AlGa$_3$N$_4$ (space group Cmcm), carriers: holes by HSE06 with spin-orbit coupling where it matters, averaged at 300 K, over all directions → direction-averaged hole mass from HSE06 1.03 m₀
TmAuS2 (space group R-3m) by HSE06 with spin-orbit coupling where it matters, averaged at 300 K, over all directions (remark: without spin-orbit coupling) → direction-averaged hole mass from HSE06 0.55 m₀